Simulation summary

Q: What does r2SCAN+D4 give for AgC4N3 [Ima2]?
A: The density-of-states mass of the electrons is 12.79 mₑ, the electrons' least distance to the next band, among the states near their edge is 0.00 eV, the electron mass in the lightest direction is 3.97 mₑ, the electron mass in the heaviest direction is 24.02 mₑ, the electrons' distance to the next band at their edge is 0.23 eV and the density-of-states mass of the holes is 6.12 mₑ.

Q: What does r2SCAN+rVV10 give for spinel MgSc2Te4?
A: The density is 4.74 g/cm³, the energy above competing phases is 8 meV/atom and the cohesive energy is 4.21 eV/atom.